DFT results

- hydroxylated (101) face of α-cristobalite SiO2 with 4.9 OH nm⁻² present as single silanols, band of the antisymmetric Al-O stretch of OH bonded to Al (one mode per cell) at the reacting site before the step Al-O-H* + HfCl4 → Al-O-HfCl3* + HCl (earlier: AlMe3 monomer binds at O-H and loses Me as CH4, then H2O replaces the grafted group's Me with OH, releasing CH4 (twice)), 1.6 nm² cell: DFT (PBEsol) (remark: such values missed their lab check in r2SCAN+rVV10) harmonic wavenumber 853 cm-1